Simulation summary

PET-OMat-S (machine-learned potential) run on LuFeNiB2C (I-4m2, no. 119) finished: LuNi2B2C–LuFe2B2C mixing energy (I4/mmm endmembers as reference) = 27.40 meV per atom